We ran LDA on dipotassium tetrabromopalladate (P4/mmm) (+2% uniaxial strain along [001]) and found that its energy relative to the unstrained cell is 0.827 meV/atom and its uniaxial stress, positive in tension is 0.426 GPa.
When cadmium(II) telluride (+0.8% uniaxial strain along [110]) is calculated with Stillinger-Weber (force field), the energy relative to the unstrained cell is 0.274 meV/atom and the uniaxial stress, positive in tension is 0.317 GPa.
When antifluorite dilithium sulfide (Fm-3m) (+4.5% shear strain between [110] and [001]) is calculated with revPBE, the energy relative to the unstrained cell is 2.899 meV/atom and the shear stress is 1.253 GPa.
When caesium auride (Pm-3m) (-0.5% biaxial strain in the (001) plane) is calculated with PBEsol+D3(BJ), the energy relative to the unstrained cell is 0.099 meV/atom and the mean in-plane stress, positive in tension is -0.098 GPa.
We ran MEAM (force field) on titanium (Fm-3m) (+1.6% biaxial strain in the (111) plane) and found that its energy relative to the unstrained cell is 5.676 meV/atom and its mean in-plane stress, positive in tension is 3.120 GPa.
We ran PET-OMAD-S (machine-learned potential) on magnesium aluminium oxide spinel (Fd-3m) (-1% uniaxial strain along [001]) and found that its energy relative to the unstrained cell is 0.471 meV/atom and its uniaxial stress, positive in tension is -1.542 GPa.
When Mg2SrSb2 (P-3m1) (-2% biaxial strain in the (0001) plane) is calculated with PET-OMat-S+D3(BJ) (machine-learned potential), the energy relative to the unstrained cell is 6.731 meV/atom and the mean in-plane stress, positive in tension is -1.890 GPa.
When ZnMgO2 (P-4m2) (-1.6% biaxial strain in the (100) plane) is calculated with rigid-ion Morse (force field), the energy relative to the unstrained cell is 3.729 meV/atom and the mean in-plane stress, positive in tension is -3.078 GPa.
We ran MACE-MPA-0 (machine-learned potential) on A7 elemental antimony (+0.5% uniaxial strain along [1-100]) (remark: doubtful: it relaxed to a cell whose proportions differ from the given one's by over 8%) and found that its energy relative to the unstrained cell is 0.117 meV/atom and its uniaxial stress, positive in tension is 0.225 GPa.
We ran optB88-vdW on B2NP (P-4m2) (+3% uniaxial strain along [001]) and found that its energy relative to the unstrained cell is 11.05 meV/atom and its uniaxial stress, positive in tension is 13.28 GPa.
When rutile germanium(IV) oxide (+3% biaxial strain in the (001) plane) is calculated with rigid-ion Morse (force field), the energy relative to the unstrained cell is 23.35 meV/atom and the mean in-plane stress, positive in tension is 12.19 GPa.
We ran PET-MAD-S 1.6 (machine-learned potential) on antifluorite Mg2Sn (Fm-3m) (+1.5% biaxial strain in the (001) plane) and found that its energy relative to the unstrained cell is 3.311 meV/atom and its mean in-plane stress, positive in tension is 1.335 GPa.